{"compound": "OH-terminated α-cristobalite SiO2(101) bearing 4.9 single Si–OH groups per square nanometer", "system": "surface O atom (bonded to Si, and to In of the adsorbate; 0.3 Å below the adsorbate-free surface's top heavy atom) beside reacted InMe2(OiPr) (turned into C5H14InO (with H from the slab, on O)), coverage 0.61 per nm²", "method": "r2SCAN+rVV10", "remark": "other products may be lower", "bond distance R(O–Si) [Å]": 1.57, "r(O_surf–In_ads) [Å]": 2.06}